Simulation summary

compound  space group  theory  remark  calculated smallest direct gap [eV]
InGaPSb  Pmm2  HSE06  -  0.544
Ba2SrRuSe6  I4/m  HSE06  doubtful  1.110
BiAlO3  R-3  HSE06+D3(BJ)  -  4.555
BaCdS2  R-3m  LDA  -  2.396